DFT results

## calcium sulfate (CaSO₄) (No. 88)
GGA-PBEsol results
εs: 10.8
measured: CaSO4 (anhydrite, Cmcm): static permittivity 6.5 (at MHz frequencies)

## InGa3Al2N6 (C222)
GGA-PBEsol results
εs: 10.3

## ScAuO₂ (No. 166)
r2SCAN+D3(BJ) results
εs: 13.4

## Ta₂Li₂SeS₃ (No. 156)
GGA-PBEsol results
εs: 14.7

## BaFBr (No. 129), same cell size and shape as BaFCl
GGA-PBEsol results
εs: 7.7

## NaC₉H₇O₇ (No. 2), -1.5% uniaxial strain parallel to [001]
GGA-PBEsol results
εs: 4.7

## Ac2SeTeH2 (P-3m1)
GGA-PBEsol results
εs: 13.8

## Al₅N₃As₂ (No. 5)
GGA-PBEsol results
remark: doubtful
εs: 13.2

## C6H6In2F2O4 (P-1)
r2SCAN+D4 results
εs: 5.3

## W₂ScNaO₈ (No. 164)
GGA-PBEsol results
εs: 9.9

## wurtzite germanium carbide, (0001) biaxial strain, ε = -1.5%
GGA-PBEsol results
εs: 10.7

## cesium hexachlorocerate(IV) (Cs₂CeCl₆) (No. 225)
GGA-PBEsol results
εs: 7.5